Formula & Space group & Theory & Mean free path of electrons at 300 K [nm] \\
\hline
HfSiS & P4/nmm & phonons alone in PBEsol, at 300 K & 22.0 \\